When an In atom (bonded to 6 O; 3.39 Å from the defect) at interstitial H (charge -1; as H on metal; nearest metals Ga at 1.7 Å, In at 1.9 Å, Zn at 2.7 Å, In at 3.1 Å and Zn at 3.2 Å) in amorphous In-Ga-Zn-O (In:Ga:Zn = 1:1:2) is calculated with LAK on r²SCAN geometries (remark: such values missed their lab check, which had only other elements; a learned potential made the glass; usually not the lowest form at this charge; the sign means little, as η is near 1), the C_Q(¹¹⁵In) is -251 MHz.

When CH2CH* → C2H2* + H* on the Si-terminated Mo3Si(110) surface is calculated with optB88-vdW//rev-vdW-DF2 (remark: the same calculation in rev-vdW-DF2 missed its lab check), the activation energy from the adsorbed reactant is 0.80 eV.

When the reaction RhF3* → RhF2* + F* on Rh(111) is calculated with RPBE//rev-vdW-DF2 (remark: the saddle is mainly another motion than the bond's breaking), the activation energy from the adsorbed reactant is 0.57 eV.

We ran HSE on substitutional Ti on the Hf site (Ti_Hf) in zircon-type hafnium silicate (in its lowest form at each charge) (remark: the supercell may bias an open shell's anisotropy; not checked against measurements) and found that its formation energy change ΔE_form at the VBM for defect charge -1 and a -1.5% hydrostatic change in cell volume is -19 meV, its formation energy change ΔE_form at the VBM for defect charge -1 and a +1.5% hydrostatic change in cell volume is 7 meV, its E_form(ε_biax = -2%) − E_form(ε_biax = 0), (001) plane, q = -1, E_F = E_V is -64 meV, its E_form(ε_biax = +2%) − E_form(ε_biax = 0), (001) plane, q = -1, E_F = E_V is -23 meV, its change in defect formation energy at -1% strain under uniaxial stress along [100] for charge state -1, most favorable orientation, Fermi level at the VBM is -11 meV and its change in defect formation energy at +1% strain under uniaxial stress along [100] for charge state -1, most favorable orientation, Fermi level at the VBM is 0 meV.